First-principles data

| Compound | Space group | Functional | Remark | Result | lab value |
|---|---|---|---|---|---|
| rhombohedral CuCa2O2Cl | R-3m | an optimally tuned hybrid with spin-orbit coupling | - | computed VBM–CBM gap 5.09 eV | - |
| rhombohedral Ni7K6F21 | R-3 | r2SCAN+U | - | formation energy from the elements -2.57 eV atom⁻¹ | - |
| orthorhombic TiNaCsO3 | Cmcm | DFT-r2SCAN | - | formation energy from the elements -2.64 eV atom⁻¹ | - |
| monoclinic sodium tribromide | C2/m | DFT-r2SCAN | - | magnetic moment 0.00 μB/atom | - |
| monoclinic ordered Na0.5Li0.5Si | C2/c | DFT-r2SCAN | - | formation energy from the elements -0.11 eV atom⁻¹ | - |
| tetragonal SnBaCs2Te4 | I-4 | r2SCAN+rVV10 | - | magnetic moment 0.00 μB/atom | - |
| tetragonal BeRh2GdSi | I4mm | DFT-r2SCAN | - | formation energy from the elements -0.92 eV atom⁻¹ | - |
| cubic ordered K0.25Na0.75MgF3 | Im-3 | DFT-r2SCAN | - | volume 11.6 A^3/atom | - |
| tetragonal Pt3Sb | I4/mmm | DFT-r2SCAN | - | calculated density 17.46 g/cm³; cohesive energy 5.08 eV atom⁻¹; DOS at E_F 0.13 per eV per atom | - |
| monoclinic SrN2H6Cl2 | C2/m | r2SCAN+rVV10 | - | volume 15.2 A^3/atom | - |
| rhombohedral Ba2TlTeO6 | R-3 | DFT-r2SCAN | - | calculated density 7.41 g/cm³; signed distance to the hull of all other phases (positive above) 7 meV/atom; cohesive energy 4.53 eV atom⁻¹; DOS at E_F 0.12 per eV per atom | - |
| triclinic Fe3CoLi4O8 | P1 | r2SCAN+U | - | computed E_g (direct) 1.69 eV | - |
| monoclinic OsFe3Li2O8 | Cc | r2SCAN+U | - | computed E_g (direct) 1.33 eV | - |
| tetragonal Ga8FeLu2 | P4/mmm | DFT-r2SCAN | - | maximum on-site magnetic moment 1.95 μB; saturation magnetisation μ_0M_s 0.00 T; spin polarization ratio at the Fermi energy (absolute value) 0.0 %; energy advantage of parallel spin alignment over the best alternative arrangement -171 meV per magnetic atom | - |
| GdZrN2 | R-3m | DFT-PBE | - | maximum on-site magnetic moment 6.80 μB; saturation magnetisation μ_0M_s 0.00 T; spin polarization ratio at the Fermi energy (absolute value) 0.0 %; energy advantage of parallel spin alignment over the best alternative arrangement -1 meV per magnetic atom | - |
| orthorhombic BeTi2ScC4 | Immm | DFT-r2SCAN | - | calculated density 4.21 g/cm³; signed distance to the hull of all other phases (positive above) 180 meV/atom; cohesive energy 6.48 eV atom⁻¹; DOS at E_F 0.34 per eV per atom | - |
| tetragonal ZnCuPt2 | P4/mmm | DFT-r2SCAN | - | shear elastic modulus 65 GPa; Young's modulus 177 GPa | - |
| tetragonal CoLiGe | P4/nmm | DFT-r2SCAN | - | formation energy from the elements -0.23 eV atom⁻¹ | - |
| LuAlF6 | Fm-3m | DFT-HSE06 | - | computed E_g (direct) 9.48 eV | - |
| hexagonal nickel dioxide | P63mc | r2SCAN+rVV10 | - | magnetic moment 0.00 μB/atom | - |
| orthorhombic PbZn2Na2K2Ge | Pmmn | r2SCAN with spin-orbit coupling | - | VBM spin splitting (r2SCAN) 0.000 meV; r2SCAN-calculated Rashba SOC parameter α of the VB edge 0.00 eV Å; conduction-band-edge spin splitting calculated with r²SCAN 0.000 meV; r²SCAN conduction-band-edge Rashba constant 0.00 eV Å; r2SCAN VBM valley splitting 0.000 meV | - |
| monoclinic MnSO4·H2O | C2 | r2SCAN+U | - | calculated density 2.58 g/cm³; signed distance to the hull of all other phases (positive above) 46 meV/atom | MnSO4(H2O)1 (szmikite, C2/c): density = 2.95 g/cm³ |
| Sm2MnFeO6 | P21/c | DFT-r2SCAN | 4f levels left out | computed VBM–CBM gap 0.47 eV | - |
| rhombohedral Ni7Tm3B2 | R-3m | DFT-PBE | 4f levels left out | computed VBM–CBM gap 0.00 eV | - |